Calculated properties

Si(111) capped by a monolayer of H, one on each topmost Si, etch step (*Si)GeH3 + HCl(g) → *SiH + GeH3Cl(g) (HCl breaking the last Ge-Si back bond), 1.15 nm² surface cell | ωB97M-V//r2SCAN+rVV10 with a CCSD(T) cluster correction (remark: r2SCAN+rVV10 missed its lab check on barriers) | energy barrier from the adsorbed state 1.87 eV | energy of the TS referenced to the separated reactants 1.71 eV | Ea,rev (from the adsorbed products) 2.02 eV | Ea,overall (largest rise from any state to a later one, incl. desorption) 1.87 eV
alpha-cristobalite SiO2 (101) surface, single silanol coverage 4.9 /nm², reaction O-Hf(NEtMe)3* + MeOH → O-Hf(NEtMe)2(OMe)* + HNEtMe (co-reactant's ligand exchange; following O-H* + Hf(NEtMe)4 → O-Hf(NEtMe)3* + HNEtMe; the grafted Hf is bonded to one O and one OH of the surface), 1.63 nm² surface cell | RPBE//r2SCAN+rVV10 (remark: r2SCAN+rVV10 missed its lab check on barriers; a barrierless path may exist) | energy barrier measured from the adsorbed state 0.18 eV | apparent barrier referenced to separated reactants 0.10 eV | activation energy of the reverse reaction starting from the adsorbed products 0.47 eV | Ea,overall incl. desorption (largest energy increase from any state to a later one) 0.18 eV